First-principles data

ωB97M-V/SMD//B3LYP-D4 gives the 3rd TS of Al-Sb scission in AlSb wet etching (etchant HBr, water solvent, cluster model Al(OH)2(H2O)-SbH2) (3 further explicit waters, etchant at 1 mol/L, its parts already together, a path on which the metal first binds the new group; at this point: H transfer) an intrinsic atomic orbital partial charge on the central aluminum atom of 1.38 e and an IAO partial charge of the leaving antimony atom of -0.22 e.